Calculated properties

* Al2O3 on InGaZn4O7 (both amorphous), Sn on Zn's site with added H (charge +3; 6.2 Å into the amorphous InGaZn4O7 from the interface; nearest its centre are O at 1.4 Å, O at 1.7 Å and Zn at 2.0 Å) in a stack: PBEsol on HSE06 geometries (remark: atoms' shifts narrowly missed their lab check; one small model of the interface; includes a wider rearrangement of the stack) initial-state contribution to the defect-induced O 1s binding-energy shift of an atom 4.2 Å from the defect's center 0.63 eV, initial-state contribution to the defect-induced Zn 2p binding-energy shift of an atom 4.3 Å from the defect's center 0.61 eV, initial-state contribution to the defect-induced O 1s binding-energy shift of an atom 4.3 Å from the defect's center 0.96 eV, initial-state contribution to the defect-induced In 3d binding-energy shift of an atom 4.4 Å from the defect's center 0.66 eV, initial-state contribution to the defect-induced Zn 2p binding-energy shift of an atom 4.7 Å from the defect's center 0.63 eV
* HfZrO4 in #7, Sc_Hf–Al_Zr center, polar orthorhombic phase, Hf and Zr in alternate (001) planes, charge -1, spin 1/2, about C1 symmetry, nucleus: O with 1 Al at 1.94 Å, 1 Sc at 2.41 Å and 1 Zr at 2.41 Å, with the most spin: DD-PBE0 on HSE06 geometries (remark: this charge is never the stable one) ¹⁷O A_iso -46.9 MHz, ¹⁷O anisotropic HFCC A_aniso (A∥ = A_iso + 2A_aniso) -125 MHz, nuclear quadrupole coupling constant of ¹⁷O -13.7 MHz, site spin magnetisation (Voronoi-cell integration) 0.838 electrons